- w-AlN, Si substitutional on Al complexed with a Ge substitutional on Al, charge -2: r2SCAN meta-GGA Q_N (Bader, single atom at r = 1.5 Å from the defect centre) -2.34 e, Q_N (Bader, single atom at r = 2.1 Å from the defect centre) -2.40 e, Q_N (Bader, single atom at r = 2.4 Å from the defect centre) -2.24 e, Q_N (Bader, single atom at r = 2.5 Å from the defect centre) -2.24 e, mean Bader charge per atom for 2 N atoms lying 3.2 Å from the defect center -2.41 e, Q_Al (Bader, single atom at r = 3.8 Å from the defect centre) 2.40 e
- BN (No. 216), interstitial H atom complexed with a C substitutional on B, charge -2: r2SCAN meta-GGA mean Bader charge per atom for 2 N atoms lying 1.7 Å from the defect center -1.93 e, Q_B (Bader, single atom at r = 1.8 Å from the defect centre) 2.15 e, Q_N (Bader, single atom at r = 1.9 Å from the defect centre) -2.22 e, Q_N (Bader, single atom at r = 2.0 Å from the defect centre) -2.18 e, mean Bader charge per atom for 5 B atoms lying 2.6 Å from the defect center 2.21 e, mean Bader charge per atom for 3 B atoms lying 2.7 Å from the defect center 2.20 e
- wurtzite GaN, F substitutional on N complexed with a Be substitutional on Ga, charge +1, atom: N with 1 Be at 1.70 Å and 3 Ga at 1.95 to 1.97 Å, 1.7 Å from the defect: r2SCAN meta-GGA net Bader charge on N in the ground state -1.79 e, Bader charge difference Δq of N (defective minus pristine crystal) -0.18 e